Simulation summary

At the r2SCAN+rVV10 level, the GdCs₃F₆ (100) surface in #206 (remark: perhaps lowered by a distortion) shows a surface energy of 0.30 J/m2.
At the r2SCAN meta-GGA level, the (0001) surface of WTeS in P63mc (remark: may be polar) shows a surface energy of 0.11 J/m2.
At the r2SCAN meta-GGA level, the (101) surface of IrAs2 in Fdd2 (remark: may be polar) shows a surface energy of 1.28 J/m2.
According to r2SCAN+rVV10, the (001) surface of Bi2O5 in C2/c has a surface energy of 0.73 J/m2.
At the r2SCAN+rVV10 level, the (111) surface of Na2MgCl4 in Fd-3m (remark: perhaps lowered by a distortion) shows a surface energy of 0.42 J/m2.
According to r2SCAN meta-GGA, the (100) surface of Zn2Be3Te5 in Cmc21 has a surface energy of 0.30 J/m2.
According to r2SCAN meta-GGA, the (111) surface of Ba6ZrO8 in Fm-3m has a surface energy of 0.67 J/m2.
At the r2SCAN meta-GGA level, the (101) surface of Co4Ge3As in Pmn21 shows a surface energy of 1.55 J/m2.
According to r2SCAN meta-GGA, the W₅N₈ (112̄4) surface in #194 has a surface energy of 1.46 J/m2.
According to r2SCAN meta-GGA, the Ru₄Sm₃Ge₁₃ (001) surface in #115 has a surface energy of 0.72 J/m2.
According to r2SCAN meta-GGA, the GdNaCs₂HF₅ (001) surface in #107 has a surface energy of 0.34 J/m2.
At the r2SCAN meta-GGA level, the (0001) surface of GaS in R3m shows a surface energy of 0.03 J/m2.
According to r2SCAN+U+rVV10, the TcMoCsO₇ (001) surface in #28 has a surface energy of 0.12 J/m2.
According to r2SCAN+rVV10, the Hf₂GeTe₂ (0001) surface in #165 has a surface energy of 0.16 J/m2.
At the r2SCAN+rVV10 level, the (110) surface of Nb2IF4 in Im-3m shows a surface energy of 0.28 J/m2.
According to r2SCAN meta-GGA, the Co₅Hf (100) surface in #216 has a surface energy of 2.49 J/m2.
At the r2SCAN meta-GGA level, the Os₄TaZrSc₂ (103) surface in #123 shows a surface energy of 3.02 J/m2.
At the r2SCAN meta-GGA level, the (0001) surface of HfMo2O8 in P-31c shows a surface energy of 0.13 J/m2.
According to r2SCAN+rVV10, the (211) surface of AgCu2PSe4 in I-4 (remark: may be polar) has a surface energy of 0.45 J/m2.
According to r2SCAN meta-GGA, the Rh₂BaSe₄ (201) surface in #11 has a surface energy of 0.54 J/m2.
At the r2SCAN meta-GGA level, the (111) surface of BaTi3O7 in C2/c shows a surface energy of 0.93 J/m2.
According to r2SCAN meta-GGA, the (101) surface of Al3GeP2 in I-4m2 has a surface energy of 0.86 J/m2.
According to r2SCAN+rVV10, the CdTl₃Cl₅ (201̄) surface in #12 (remark: perhaps lowered by a distortion) has a surface energy of 0.23 J/m2.
According to r2SCAN meta-GGA, the (11-2) surface of La2Be2O5 in C2/c (remark: may be polar) has a surface energy of 1.23 J/m2.
According to r2SCAN meta-GGA, the Tl₃TeO₃F₃ (112̄0) surface in #160 has a surface energy of 0.23 J/m2.
According to r2SCAN meta-GGA, the Al₂Fe₃ (101) surface in #47 has a surface energy of 1.70 J/m2.
At the r2SCAN meta-GGA level, the PtBaSi₃ (103) surface in #107 shows a surface energy of 0.89 J/m2.
According to r2SCAN meta-GGA, the Mg₂TeSe (011̄8) surface in #160 has a surface energy of 0.42 J/m2.
According to r2SCAN+rVV10, the (101) surface of LiCuSc2Se4 in Pm has a surface energy of 0.53 J/m2.
According to r2SCAN meta-GGA, the CoFeTa (301) surface in #74 has a surface energy of 3.01 J/m2.
At the r2SCAN meta-GGA level, the Sn₁₂Sr₄GeO₁₅ (101̄0) surface in #143 shows a surface energy of 0.24 J/m2.
At the r2SCAN meta-GGA level, the (102) surface of SrLaAlGeO6 in P42/mmc shows a surface energy of 1.44 J/m2.